DFT results

Task: estimate the r2SCAN+U result for VO(BO3) (R3m, rhombohedral).
Answer: calculated density 2.15 g/cc and decomposition energy ΔEd (compound minus competing phases) 72 meV/atom

Q: What does r2SCAN give for Y4Pd3Al (Pmm2, orthorhombic)?
A: The calculated density is 6.31 g/cc, the decomposition energy ΔEd (compound minus competing phases) is 22 meV/atom and the DOS at the Fermi level is 0.64 per eV per atom.

Task: estimate the r2SCAN+D4 result for CAsOF7 (Cm, monoclinic).
Answer: calculated density 2.98 g/cc and decomposition energy ΔEd (compound minus competing phases) 23 meV/atom

Q: What does r2SCAN give for Ba4Ca2LaAgHf8O24 (Pm, monoclinic)?
A: The calculated density is 8.05 g/cc, the decomposition energy ΔEd (compound minus competing phases) is 49 meV/atom and the cohesive energy per atom is 6.97 eV per atom.

Q: What does r2SCAN give for Sr3Zr2Ti(BO3)6 (P-1, triclinic)?
A: The calculated density is 3.93 g/cc, the decomposition energy ΔEd (compound minus competing phases) is 8 meV/atom and the cohesive energy per atom is 6.79 eV per atom.

Q: What does r2SCAN give for MoON (Pc, monoclinic)?
A: The calculated density is 6.16 g/cc, the cohesive energy per atom is 5.42 eV per atom and the DOS at the Fermi level is 0.261 per eV per atom.

Q: What does r2SCAN give for B2SbP (I-42d, tetragonal)?
A: The calculated density is 4.99 g/cc, the decomposition energy ΔEd (compound minus competing phases) is 284 meV/atom and the cohesive energy per atom is 4.59 eV per atom.

Task: estimate the PBEsol result for LaPd2Cd3 (P6/mmm).
Answer: calculated density 9.14 g/cc, decomposition energy ΔEd (compound minus competing phases) 46 meV/atom and DOS at the Fermi level 0.74 per eV per atom

Task: estimate the r2SCAN result for Mg2TiAlB8 (P6/mmm).
Answer: calculated density 3.23 g/cc, decomposition energy ΔEd (compound minus competing phases) 11 meV/atom, cohesive energy per atom 5.51 eV per atom and DOS at the Fermi level 0.17 per eV per atom

Task: estimate the r2SCAN+rVV10 result for Mg2HgZnSe4 (I-42m).
Answer: calculated density 5.09 g/cc, decomposition energy ΔEd (compound minus competing phases) 29 meV/atom and cohesive energy per atom 3.09 eV per atom

Q: What does optB86b-vdW give for BaMg3BiSb2Te (P-3m1)?
A: The calculated density is 4.94 g/cc and the decomposition energy ΔEd (compound minus competing phases) is 46 meV/atom.

Q: What does r2SCAN+rVV10 give for Na2PdH4 (Cmce, orthorhombic)?
A: The calculated density is 3.32 g/cc, the decomposition energy ΔEd (compound minus competing phases) is 22 meV/atom and the cohesive energy per atom is 2.58 eV per atom.

Task: estimate the r2SCAN result for ScMg4Al3B16 (P6/mmm, hexagonal).
Answer: calculated density 3.01 g/cc, decomposition energy ΔEd (compound minus competing phases) 11 meV/atom, cohesive energy per atom 5.29 eV per atom and DOS at the Fermi level 0.13 per eV per atom

Q: What does r2SCAN give for Cu7SnS8 (F-43m, cubic)?
A: The calculated density is 4.67 g/cc, the decomposition energy ΔEd (compound minus competing phases) is 7 meV/atom, the cohesive energy per atom is 3.74 eV per atom and the DOS at the Fermi level is 0.75 per eV per atom.

Q: What does r2SCAN give for Na2MgSn (P6_3/mmc, hexagonal)?
A: The calculated density is 2.85 g/cc, the decomposition energy ΔEd (compound minus competing phases) is -39 meV/atom and the cohesive energy per atom is 2.07 eV per atom.

Task: estimate the PBEsol result for Sc7Ti4N12 (P-1, triclinic).
Answer: calculated density 4.50 g/cc, decomposition energy ΔEd (compound minus competing phases) 46 meV/atom and DOS at the Fermi level 0.11 per eV per atom

Task: estimate the r2SCAN result for BiSb3 (R3m, rhombohedral).
Answer: calculated density 7.24 g/cc, decomposition energy ΔEd (compound minus competing phases) 8 meV/atom, cohesive energy per atom 2.48 eV per atom and DOS at the Fermi level 0.058 per eV per atom

Task: estimate the r2SCAN+rVV10 result for SnBi2 (P-3m1).
Answer: calculated density 9.35 g/cc, decomposition energy ΔEd (compound minus competing phases) 73 meV/atom, cohesive energy per atom 2.78 eV per atom and DOS at the Fermi level 0.54 per eV per atom

Task: estimate the r2SCAN result for KMoAs (P6_3/m, hexagonal).
Answer: calculated density 4.14 g/cc, decomposition energy ΔEd (compound minus competing phases) 74 meV/atom and cohesive energy per atom 3.49 eV per atom

Task: estimate the r2SCAN result for Sm2O2(O2) (C2/m, monoclinic).
Answer: calculated density 7.29 g/cc and decomposition energy ΔEd (compound minus competing phases) -43 meV/atom

Task: estimate the r2SCAN result for VMnCo4Ge2 (I41/amd).
Answer: calculated density 8.65 g/cc, decomposition energy ΔEd (compound minus competing phases) 1 meV/atom, cohesive energy per atom 4.60 eV per atom and DOS at the Fermi level 0.44 per eV per atom

Q: What does r2SCAN give for LiAl3SiAs2 (P3m1, trigonal)?
A: The calculated density is 3.07 g/cc, the decomposition energy ΔEd (compound minus competing phases) is 26 meV/atom and the cohesive energy per atom is 3.69 eV per atom.

Q: What does r2SCAN give for GaBF4 (I-42m, tetragonal)?
A: The calculated density is 2.83 g/cc, the decomposition energy ΔEd (compound minus competing phases) is 29 meV/atom and the cohesive energy per atom is 4.71 eV per atom.

Q: What does r2SCAN give for BC2P (Pna2_1, orthorhombic)?
A: The calculated density is 3.39 g/cc, the decomposition energy ΔEd (compound minus competing phases) is 148 meV/atom and the cohesive energy per atom is 6.30 eV per atom.

Q: What does r2SCAN+rVV10 give for ordered CdSe0.25S0.75 (P-4m2, tetragonal)?
A: The calculated density is 5.02 g/cc, the decomposition energy ΔEd (compound minus competing phases) is 5 meV/atom and the cohesive energy per atom is 2.92 eV per atom.

Task: estimate the r2SCAN+D3 result for Li2H (R-3m, rhombohedral).
Answer: calculated density 0.74 g/cc, decomposition energy ΔEd (compound minus competing phases) 55 meV/atom and DOS at the Fermi level 0.16 per eV per atom

Task: estimate the r2SCAN result for Zr2B2N (R-3m, rhombohedral).
Answer: calculated density 6.57 g/cc, decomposition energy ΔEd (compound minus competing phases) 50 meV/atom and DOS at the Fermi level 0.22 per eV per atom

Q: What does r2SCAN give for LaPt2O4 (I4_1/a, tetragonal)?
A: The calculated density is 10.70 g/cc, the decomposition energy ΔEd (compound minus competing phases) is -40 meV/atom, the cohesive energy per atom is 5.59 eV per atom and the DOS at the Fermi level is 0.52 per eV per atom.

Q: What does r2SCAN give for Fe5Co2Ni (I4/mmm, tetragonal)?
A: The calculated density is 8.21 g/cc, the decomposition energy ΔEd (compound minus competing phases) is 21 meV/atom, the cohesive energy per atom is 4.81 eV per atom and the DOS at the Fermi level is 0.61 per eV per atom.

Task: estimate the r2SCAN result for Pt2TiO6 (Pbcn, orthorhombic).
Answer: calculated density 9.30 g/cc, decomposition energy ΔEd (compound minus competing phases) 32 meV/atom and cohesive energy per atom 5.17 eV per atom

Task: estimate the r2SCAN result for CaN4 (I4/mmm, tetragonal).
Answer: calculated density 2.37 g/cc, decomposition energy ΔEd (compound minus competing phases) 65 meV/atom, cohesive energy per atom 4.58 eV per atom and DOS at the Fermi level 0.61 per eV per atom

Q: What does r2SCAN give for barium phosphate (R-3m, rhombohedral)?
A: The calculated density is 5.22 g/cc, the decomposition energy ΔEd (compound minus competing phases) is -143 meV/atom and the cohesive energy per atom is 5.87 eV per atom.
In the lab, Ba3(PO4)2 (R-3m) shows a density of 5.25 g/cm³.